Calculated properties

[HISS + one-dimensional multiphonon theory with HSE06 coupling] monoclinic HfO2, defect pair of a La-for-Hf substitution and the Cu interstitial, overall spin moment 0 μB when the defect charge is +2, 1 μB when it is +1, metastable arrangement when it is +1 (remark: the host also self-traps holes; such values missed their lab check badly, and real capture can be far faster): direct multiphonon hole capture cross-section at 300 K, charge state +1 = 2e-17 cm²
[r²SCAN + one-dimensional multiphonon theory with HSE06 coupling] corundum (Al2O3), Bi-for-Al substitution, spin magnetic moments of 0 and 1 μB in charge states +2 and +1, respectively (remark: depends on where the coupling is taken; such values missed their lab check badly, and real capture can be far faster): direct multiphonon hole capture cross-section at 300 K, charge state +1 = 1.7e-18 cm²
[r²SCAN + one-dimensional multiphonon theory with HSE06 coupling] GaN, defect pair of a Fe-for-Ga substitution and the F interstitial, spin magnetic moments of 4 and 5 μB in charge states 0 and -1, respectively (remark: the same atoms are lower as another defect; from an extrapolated curve; near or past the s-wave limit, so it only shows fast capture; such values missed their lab check badly, and real capture can be far faster): direct multiphonon hole capture cross-section at 300 K, charge state -1 = 5.3e-14 cm²
[HSE06 + one-dimensional multiphonon theory] 4H-SiC, defect pair of a N-for-C substitution and an O-for-C substitution, h and k C sites, moment 1 μB for q = 0 and 0 μB for q = -1, metastable structure for q = -1 (remark: one charge is never the lowest (negative U); such values missed their lab check badly, and real capture can be far faster): direct non-radiative multiphonon capture cross-section for electrons at 300 K, defect initially in charge state 0 = 6.5e-16 cm², direct non-radiative multiphonon capture cross-section for electrons at 150 K, defect initially in charge state 0 = 7.3e-17 cm², direct non-radiative multiphonon capture cross-section for electrons at 450 K, defect initially in charge state 0 = 1.5e-15 cm², nonradiative electron capture coefficient at 300 K, direct multiphonon emission, for a center initially in charge state 0 = 1.3e-08 cm³/s, activation energy of the electron capture cross-section near 300 K, charge state 0 = 0.07 eV
[r²SCAN + one-dimensional multiphonon theory with HSE06 coupling] Si, defect pair of the C interstitial and the N interstitial, spin magnetic moments of 1 and 0 μB in charge states 0 and -1, respectively (remark: other routes probably dominate; such values missed their lab check badly, and real capture can be far faster): direct non-radiative multiphonon capture cross-section for electrons at 300 K, defect initially in charge state 0 = 3.9e-15 cm²
[r²SCAN + one-dimensional multiphonon theory with HSE06 coupling] beta-Si3N4 (#176), defect pair of a N vacancy and the H interstitial, 3-fold Si-coordinated N site, mean distance 1.74 Å, total magnetic moment 0 μB for q = -2 and 1 μB for q = -3 (remark: the repulsion is overstated; such values missed their lab check badly, and real capture can be far faster): direct non-radiative multiphonon capture cross-section for electrons at 300 K, defect initially in charge state -2 = 3.2e-24 cm²
[DD-r²SCAN + one-dimensional multiphonon theory with HSE06 coupling] monoclinic Ga2O3, defect pair of a C-for-O substitution and an O vacancy, O sites with 3 Ga ligands, mean bond length 1.91 Å, and 4 Ga ligands, mean bond length 2.01 Å, net spin moment 0 μB when the charge is 0 and 1 μB when it is -1 (remark: one charge is never the lowest (negative U); one vibration describes it poorly; from an extrapolated curve; such values missed their lab check badly, and real capture can be far faster): direct non-radiative multiphonon capture cross-section for electrons at 300 K, defect initially in charge state 0 = 4.7e-19 cm²